Computed values

trigonal ZnMgO₂ (#156), Mn-for-Zn substitution (site 3 of 3), 16.7% Mn / PBEsol / total magnetic moment per cell: 4.938 μ_B / largest local magnetic moment (spin contribution): 3.820 μ_B
Mg2GeSiN4 (Pc), neutral N vacancy (site 4 of 4), 32-atom cell / PBE / total magnetic moment per cell: 1 μ_B / largest local magnetic moment (spin contribution): 0.065 μ_B
Hf5SiN8 (F-43m), Al substituting for Hf (6-fold site), 20% Al / LDA (remark: doubtful: the moment doesn't fit the electron count, so bands are partly filled on this k-mesh) / total magnetic moment per cell: 0.774 μ_B / largest local magnetic moment (spin contribution): 0.086 μ_B
orthorhombic TaTiSi₄ (#22), neutral Ti vacancy, 36-atom cell / r2SCAN / electronic density of states near the Fermi level (within about 0.4 eV): 0.288 states/eV per atom
rutile hafnium oxide, (001)-oriented surface, 8.1 Å film / PBE / ionisation energy: 5.2 eV
Ti2NbAl3 (P-3m1), (10-10) surface, 7.8 Å film / PBE / work function Φ: 4.0 eV
monoclinic AlBN₂ (#8) / PBEsol / calculated energy band gap: 2.2 eV
trigonal NiCr₃Sb₄ (#164), (101̄0)-oriented surface, 6.8 Å film / PBEsol / net magnetization: 1.2 μ_B/atom
trigonal SnSeTe (#156), (112̄0)-oriented surface, 4.1 Å film / PET-OMAD-S (machine-learned potential) / γ_surf: 0.4 J/m2
CuAu-type PtNi, (110)-oriented surface, 3.8 Å film / LDA / electronic density of states near the Fermi level (within about 0.2 eV): 1.826 states/eV per atom / spin polarization P close to the Fermi level: -30.74 % / largest local magnetic moment (spin contribution): 0.665 μ_B
monoclinic W₃Ge₂Si₄ (#12), (010)-oriented surface, 9.2 Å film / PBE / electronic density of states near the Fermi level (within about 0.2 eV): 0.579 states/eV per atom
LaCo2GeSi (I4mm), (100) surface, 4.0 Å film / PBE / calculated energy band gap: 0.0 eV
tetragonal Lu₂Si₄TaNbO₁₆ (#115) / PBE / m_e*: 1.95 m_0
rhombohedral Sn₂CuAuNi₄ (#166) / LDA / electronic density of states near the Fermi level (within about 0.4 eV): 0.526 states/eV per atom
LaMnAs (P4/nmm) / SevenNet-0 (machine-learned potential) / isotropic shear modulus μ (Hill approximation): 19.38 GPa / E_VRH: 51.48 GPa / elastic stiffness c11: 72.53 GPa / elastic stiffness c12: 34.24 GPa / elastic stiffness c13: 37.86 GPa / elastic stiffness c33: 86.58 GPa
Pt (platinum), (001)-oriented surface, 5.9 Å film / PBEsol / calculated energy band gap: 0.0 eV; vs experiment: bulk Pt (Fm-3m): band gap = 0 eV (a metal, no gap)
trigonal CuI (copper(I) iodide) (#156), sheet, 3 layers / r2SCAN+D3(BJ) / mean nearest-neighbour distance: 2.579 Å / thickness t measured between outermost atomic centres: 18.25 Å / average spacing between neighboring layers: 7.216 Å
tetragonal Pb₂Mg₂Ba (#129), (100)-oriented surface, 7.4 Å film / PBEsol / mean nearest-neighbour distance: 3.055 Å / film thickness t from the outermost nuclear positions: 5.418 Å / minimum interatomic distance: 2.862 Å
trigonal Zn₃Mg₃S₅Se (#156), Hg-for-Zn substitution (site 3 of 3), 1 in 9 / HSE06 / calculated largest energy gap near the Fermi level: 2.548 eV / calculated energy gap between occupied and unoccupied states: 2.548 eV
Sn3GeO8 (Immm), Bi substituting for Sn (site 2 of 2), 1 in 6 / LDA / substitution energy E_sub: 3.0 eV
YScAlN3 (P3m1), (11-20) surface, 9.5 Å film / PBE / ionisation energy: 3.2 eV
CuAu, (110) film, about 10 Å thick, with Ni for the outermost Au / PBE (remark: doubtful) / electronic density of states near the Fermi level (within about 0.2 eV): 0.476 states/eV per atom
NbSe2 (Cm) / GFN1-xTB (tight binding) / calculated energy band gap: 0.0 eV; vs experiment: NbSe2 (2H, P63/mmc): band gap = 0 eV (a metal, no gap)
Ru3Ni (P-6m2), neutral Ru-on-Ni antisite, under +1% of biaxial strain in the (0001) plane, 36-atom cell / PBE / mean radial displacement of the defect's first coordination shell (positive outward): 0.008 Å / max. displacement of host atoms: 0.018 Å
antifluorite sodium sulfide / HSE06@PBE / calculated energy band gap: 3.4 eV
orthorhombic MnSeO₃ (manganese selenite) (#62), (100)-oriented surface, 9.0 Å film / HSE06 (remark: not the ground state) / calculated energy band gap: 3.7 eV
hexagonal MoW₂NbSe₈ (#187) / r2SCAN+D3(BJ) / heat of formation: -0.7 eV/atom
monoclinic CuAl₂ (#12), (100)-oriented surface, 4.0 Å film / PBEsol / γ_surf: 1.3 J/m2
Ti2N2ClBr (R3m), S substituting for Cl, 1 in 4 / LDA (remark: doubtful: it includes the strain energy of another functional's geometry) / substitution energy E_sub: 2.3 eV
tetragonal SnPb₃SeTe₃ (#123), (110)-oriented surface, 12.9 Å film / r2SCAN (remark: doubtful: it includes the strain energy of another functional's geometry) / γ_surf: 0.1 J/m2
α-quartz silica, (0001)-oriented surface, 5.4 Å film / r2SCAN (remark: doubtful: it includes the strain energy of another functional's geometry) / γ_surf: 2.5 J/m2; vs experiment: SiO2 (quartz, P3121): mean surface energy = 0.78 J/m² (powder)
rhombohedral YAlO₃ (yttrium orthoaluminate) (#167), (112̄0)-oriented surface, 8.0 Å film / PET-MAD-S 1.6+D3(BJ) (machine-learned potential) / γ_surf: 1.8 J/m2